Computed values

According to rev-vdW-DF2, the surface reaction CH$_{3}$CH$_{2}$I_ads → CH$_{2}$CH$_{2}$I_ads + H_ads on Ru(0001) with 9.8 × 10¹⁴ cm⁻² of preadsorbed O (in-plane cell area 1.02 nm²) (remark: the barrier may be too high, as the path starts above the reactants' lowest state) has a C–H distance in the transition state, breaking bond of 1.59 Å, a ν‡ (magnitude of the imaginary frequency, fixed slab) of 882 cm⁻¹, a net QTAIM charge on the adsorbate in the transition state of 0.15 e and a zero-point energy correction to the forward activation energy of -0.15 eV.